Simulation summary

crystal & system & functional & remark & isotropic hyperfine interaction with the ²⁹Si nucleus [MHz] & silicon-29 dipolar hyperfine coupling constant (A∥ − A_iso)/2 [MHz] \\
\hline
4H-SiC & Mo_Si, 4H polytype, charge 0, spin 1, on the quasi-cubic site of Si, about C3v symmetry, nucleus: Si with 4 C at 1.87 to 1.90 Å, 3.04 Å from the atom with the most spin, mean of 3 alike & HSE06 hybrid DFT & the isotropic part lacks core polarization & -28.0 & -1.51 \\
Si & Crᵢ–Ga_Si, charge +1, spin 2, about Cs symmetry, nucleus: Si with 4 Si at 2.33 to 2.42 Å and 1 Cr at 2.52 Å, 2.52 Å from the atom with the most spin, mean of 2 alike & DD-PBE0 on HSE06 geometries & the isotropic part lacks core polarization & 7.24 & 1.11 \\